Simulation summary

## amorphous InGaZnO$_4$ quenched at 3 K/ps, O atom (bonded to 1 Ga and 3 Zn; 2.88 Å from the defect) at an O vacancy holding one H (charge +1; as H on metal; the missing O was bonded to 1 Ga and 2 Zn; nearest metals Ga at 1.5 Å, Zn at 2.0 Å, Zn at 2.6 Å, Ga at 2.9 Å and Ga at 2.9 Å)
LAK on r2SCAN geometries results
remark: such values missed their lab check; a learned potential made the glass; includes a lasting rearrangement of the glass
oxygen-17 quadrupolar coupling C_Q: 2.62 MHz